DFT results

[DFT (PBEsol)] Co (space group P63/mmc, #194), cleavage through a sheet of Au on Co sites in the (0001) plane, 4.78 Au atoms/nm² (1 per 4 primitive surface cells), charge-neutral supercell, cleaved between atomic layers 1.98 Å apart: rigid-body separation energy E_sep at a crack opening of 2.2 Å = 4.134 J m-2, unrelaxed cleavage energy at full separation = 4.412 J m-2
[harmonic transition-state theory on optB88-vdW//rev-vdW-DF2] surface reaction HCOOH(ads) → CHOH(ads) + O(ads) on Cp-covered Rh(211) (1.7 Cp nm⁻²), lateral cell area: 1.78 nm² (remark: the same calculation in rev-vdW-DF2 missed its lab check on clean surfaces' barriers; the barrier may be too high, as the path starts above the reactants' lowest state; the search may have missed a lower arrangement of the layer; any barrier to entering the layer is left out): decadic logarithm of the reactive sticking coefficient at 300 °C in the absence of blocking by the layer = -5.5
[transition-state theory with Eckart tunneling on PBE0-D3(BJ)//ωB97X-D3(BJ)] exchange reaction TiHI3(g) + SiH4(g) → TiH2I2(g) + SiH3I(g) (remark: not checked against measurements): log10 of the bimolecular rate constant in cm³/(molecule·s) at 100 °C (high-pressure limit) = -24.4, log10 of the bimolecular rate constant in cm³/(molecule·s) at 200 °C (high-pressure limit) = -21.0, log10 of the bimolecular rate constant in cm³/(molecule·s) at 300 °C (high-pressure limit) = -19.4, log10 of the bimolecular rate constant in cm³/(molecule·s) at 400 °C (high-pressure limit) = -18.5
[PBEsol on r2SCAN+rVV10 geometries] free-standing Hf0.5Zr0.5O2 slab (parent phase: tetragonal P42/nmc, orientation: (101), cation layers: 6), indices on a 3.6×3.6×5.2 Å cell, alternating Hf and Zr planes, no adsorbates, 1 Ba substituting Hf plus 1 O vacancy per 45 Å² supercell, dopants in the mid-film layers (remark: not checked against measurements; includes the doped film's leaving its phase): E_sol per Ba (rocksalt BaO → monoclinic HfO2) = 0.075 eV per Ba, doping-induced change in vacuum-level offset (absolute value) = 0.34 eV
[PBEsol ΔSCF on r2SCAN+rVV10 geometries] clean anatase TiO2(101) surface, C atom (bonded to O and Co; one of 2 alike) of intact adsorbed CoCp(CO)2, surface concentration Γ = 0.86 nm⁻² (remark: its lab check passed, but had no case like this; less sure, as electrons probably drifted into a level that the hole pulls down): C 1s binding energy (referenced to the vacuum level of the adsorbate-free surface, calibrated to one measured line) = 292.68 eV
[r2SCAN-D4//ωB97X-D3(BJ)] intermediate of the gas-phase reaction Mo(N(CH3)2)4 + Si(NH2)4 → Mo(N(CH3)2)3(NH2) + Si(NH2)3(N(CH3)2), singlet, with both the old and the new bonds; second reactant: a molecular model of an amino group; surface modeled: silicon nitride (remark: not checked against measurements; spin-contaminated): ΔH(298 K) relative to separated reactants = 7.1 kJ mol⁻¹
[RPBE//r2SCAN+rVV10] AgCl(100), reaction Ag* + Cl* + Hhfac(g) → Ag(hfac)* + HCl(g) at a top Ag atom (originally bonded to 4 Cl), A = 1.81 nm² per surface cell (remark: not checked against measurements; includes a rearrangement of the surface; the whole slab distorted, so it may not be the real surface): ligand-uptake reaction energy = 1.64 eV
[r2SCAN with a full core hole] amorphous In-Ga oxide (In:Ga = 1:5), O atom (neighbours Ga at 1.86 Å (which has 4 O), Ga at 1.90 Å (4 O), Ga at 1.92 Å (4 O); 3.82 Å from the defect) at an O vacancy (charge +2; the missing O was bonded to 1 In and 2 Ga; nearest metals In at 1.9 Å, Ga at 2.0 Å, Ga at 2.6 Å, Ga at 2.7 Å and In at 3.3 Å), 1 eV broadening, energy scale calibrated to ZnO's measured peak (remark: not checked against measurements; a learned potential made the glass; includes a lasting rearrangement of the glass): O K-edge absorption intensity at the top of peak 1 of 2 (as a cross section) = 1.41 Mb, O K-edge XANES peak height (absolute cross section, 2nd of 2 peaks) = 0.91 Mb
[ωB97M-V//ωB97X-D3(BJ)] gas-phase abstraction Ru(MeCp)2 + H → Ru(cyclo[C(CH2)CHCHCHCH])(MeCp) + H2 (remark: this method missed its lab check on activation energies): activation enthalpy ΔH‡ at 298 K for the doublet pathway from isolated reactants = 33.0 kJ mol⁻¹
[rev-vdW-DF2] bare TiN(100), band of the Ti-O stretch of O bonded to Mo and Ti (the lower in wavenumber of 2 such; one mode per cell) at the reacting site after the step MoO2Cl2 → MoO2Cl* + Cl*, 1.2 nm² cell (remark: such values missed their lab check in r2SCAN+rVV10; the product may have lower forms): harmonic frequency = 351 cm⁻¹
[r2SCAN meta-GGA] near-interface V_Ga for SiO2 on polar-face Al0.25Ga0.75N, depth 5.8 Å into Al0.25Ga0.75N from interface 1 (metal-face Al0.25Ga0.75N(0001)/SiO2 interface), bonded to 4 N (remark: one site in one model; not converged with the cell's size; an unsure charge correction; the same calculation in HSE06 missed its lab check): Fermi level position above the Al0.25Ga0.75N VBM where the stable charge state changes between -1 and -2 = 1.48 eV, Fermi level position above the Al0.25Ga0.75N VBM where the stable charge state changes between -2 and -3 = 1.81 eV
[RPBE//r2SCAN+rVV10] surface formed by adsorbing 14.2 O per nm² on clean NiSi(010) (Miller indices in the Pnma cell whose shortest axis is b), reaction 1/2 O2(g) → O(surface), A = 1.13 nm² per surface cell (remark: not checked against measurements; a rebuilt layer, which a real surface needn't reach; the starting surface has a lower form): cumulative average reaction energy up to this coverage, starting from zero = -3.47 eV, average ΔE of reaction over the coverage range from 10.6 per nm² to the present coverage = -3.51 eV
[rev-vdW-DF2] H-terminated Si(110) (apart from the reaction site), band of the rock of SiH2 bonded to C and Ge (mixed with the rock of CH3 bonded to Si; one mode per cell) at the reacting site after the step SiH3CH3(g) → SiH2CH3* + H* (at two bonded surface atoms (bare Ge and bare Ge)), A_cell = 1.3 nm² (remark: not checked against measurements; the product may have lower forms): infrared band strength per cell for out-of-plane polarisation = 0.2 km/mol
[a collision-limit estimate on r2SCAN-D4//PBE0-D3(BJ)] gas-phase reaction [Y(SiH3)3]2 → 2 Y(SiH3)3 (remark: not checked against measurements): upper-limit estimate of log10(k_∞ / s⁻¹) at T = 200 °C = -17.8, upper-limit estimate of log10(k_∞ / s⁻¹) at T = 300 °C = -10.8, upper-limit estimate of log10(k_∞ / s⁻¹) at T = 400 °C = -6.0
[PBEsol on HSE06 geometries] MgO (space group Fm-3m), N on O's site next to interstitial H, charge +1, spin 1/2, about Cs symmetry, nucleus: Mg with 1 H at 1.94 Å, 5 O at 1.96 to 2.14 Å and 1 N at 2.29 Å, 2.29 Å from the atom with the most spin, mean of 2 alike: ²⁵Mg nuclear quadrupole coupling constant = 1.77 MHz, N↑ − N↓ in the atom's Voronoi cell = 0.004 electrons
[r2SCAN meta-GGA] Al vacancy in the vicinity of the a-InGaZnO4/a-Al2O3 interface, 1.8 Å into the a-Al2O3 from interface 1 (remark: one site in one model; the glass itself may hold the carrier; includes a wider rearrangement of the stack; the same calculation in HSE06 missed its lab check): defect level (-1/-3) above E_V of a-InGaZnO4 = 0.32 eV